Computed values

ordered Mg$_{0.75}$Cd$_{0.25}$Te (#215), Al$_{\mathrm{Cd}}$ defect, ordered phase of the alloy
functional: r2SCAN+rVV10
remark: this charge state isn't settled
Al–Te nearest-neighbour bond length for charge 0: 2.81 angstrom
displacement of Al from the lattice site in charge state 0: 0.01 angstrom
Al–Te nearest-neighbour bond length for charge -1: 2.81 angstrom
displacement of Al from the lattice site in charge state -1: 1.87 angstrom